{"compound": "La3Tl5", "space_group": "Cmcm", "system": "r2SCAN structure, axes b < a < c", "method": "r2SCAN + Boltzmann transport with a constant mean free path", "remark": "this method missed its lab check; the bands' parts of the mean Hall coefficient nearly cancel, so unequal scattering could change even its sign", "apparent carrier density from the size of the mean Hall coefficient at 295 K [×10²² cm⁻³]": 1.97, "Hall mobility at 295 K per nm of mean free path [cm²/(V s)]": 0.981}
{"compound": "B32 NaTl", "system": "DFT-r2SCAN optimised crystal structure", "method": "r2SCAN + Boltzmann transport with a constant mean free path", "remark": "this method missed its lab check; the lattice has imaginary phonons at 295 K in one or more functionals", "apparent carrier density from the size of the mean Hall coefficient at 295 K [×10²² cm⁻³]": 0.724, "Hall mobility at 295 K per nm of mean free path [cm²/(V s)]": 2.97}
{"compound": "Hf5Pd9P7", "space_group": "#38", "system": "r2SCAN-relaxed structure, a < c < b", "method": "r2SCAN + SOC + Boltzmann transport with a constant mean free path", "remark": "the same calculation in r2SCAN missed its lab check; so anisotropic that a polycrystal's value can lie far from the mean", "apparent carrier density from the size of the mean Hall coefficient at 295 K [×10²² cm⁻³]": 1.13, "Hall mobility at 295 K per nm of mean free path [cm²/(V s)]": 0.957}
{"compound": "NbNiAs2", "space_group": "#62", "system": "r²SCAN geometry, b < a < c setting", "method": "LAK + Boltzmann transport with a constant mean free path", "remark": "the same calculation in r2SCAN missed its lab check", "apparent carrier density from the size of the mean Hall coefficient at 295 K [×10²² cm⁻³]": 2.52, "Hall mobility at 295 K per nm of mean free path [cm²/(V s)]": 1.01}
{"compound": "Nb5B6", "space_group": "#65", "system": "r2SCAN-relaxed structure, a < c < b", "method": "HSE06 + Boltzmann transport with a constant mean free path", "remark": "the same calculation in r2SCAN missed its lab check", "apparent carrier density from the size of the mean Hall coefficient at 295 K [×10²² cm⁻³]": 2.15, "Hall mobility at 295 K per nm of mean free path [cm²/(V s)]": 2.24}
{"compound": "YMgAg", "space_group": "#189", "system": "DFT-r2SCAN optimised crystal structure", "method": "PBEsol + Boltzmann transport with a constant mean free path", "remark": "the same calculation in r2SCAN missed its lab check; so anisotropic that a polycrystal's value can lie far from the mean", "apparent carrier density from the size of the mean Hall coefficient at 295 K [×10²² cm⁻³]": 1.27, "Hall mobility at 295 K per nm of mean free path [cm²/(V s)]": 3.07}
{"compound": "CaIrSi3", "space_group": "#107", "system": "DFT-r2SCAN optimised crystal structure", "method": "r2SCAN + Boltzmann transport with a constant mean free path", "remark": "this method missed its lab check", "apparent carrier density from the size of the mean Hall coefficient at 295 K [×10²² cm⁻³]": 3.05, "Hall mobility at 295 K per nm of mean free path [cm²/(V s)]": 1.31}
{"compound": "AuCu3-type LaSn3", "system": "DFT-r2SCAN optimised crystal structure", "method": "LAK + Boltzmann transport with a constant mean free path", "remark": "the same calculation in r2SCAN missed its lab check", "apparent carrier density from the size of the mean Hall coefficient at 295 K [×10²² cm⁻³]": 7.58, "Hall mobility at 295 K per nm of mean free path [cm²/(V s)]": 0.876}
{"compound": "Li5In4", "space_group": "#164", "system": "DFT-r2SCAN optimised crystal structure", "method": "HSE06 + Boltzmann transport with a constant mean free path", "remark": "the same calculation in r2SCAN missed its lab check", "apparent carrier density from the size of the mean Hall coefficient at 295 K [×10²² cm⁻³]": 0.804, "Hall mobility at 295 K per nm of mean free path [cm²/(V s)]": 3.17}
{"compound": "Ta5Sb4", "space_group": "#87", "system": "DFT-r2SCAN optimised crystal structure", "method": "r2SCAN + Boltzmann transport with a constant mean free path", "remark": "this method missed its lab check", "apparent carrier density from the size of the mean Hall coefficient at 295 K [×10²² cm⁻³]": 1.34, "Hall mobility at 295 K per nm of mean free path [cm²/(V s)]": 1.84}
{"compound": "La3Ta2N6", "space_group": "I4/mmm", "system": "r2SCAN structure", "method": "r2SCAN + Boltzmann transport with a constant mean free path", "remark": "this method missed its lab check; so anisotropic that a polycrystal's value can lie far from the mean; numerically unsure, as it hardly conducts in one direction", "apparent carrier density from the size of the mean Hall coefficient at 295 K [×10²² cm⁻³]": 0.221}
{"compound": "BaTl4", "space_group": "C2/m", "system": "r2SCAN structure, axes b < c < a", "method": "HSE06 + Boltzmann transport with a constant mean free path", "remark": "the same calculation in r2SCAN missed its lab check", "apparent carrier density from the size of the mean Hall coefficient at 295 K [×10²² cm⁻³]": 1.12, "Hall mobility at 295 K per nm of mean free path [cm²/(V s)]": 2.07}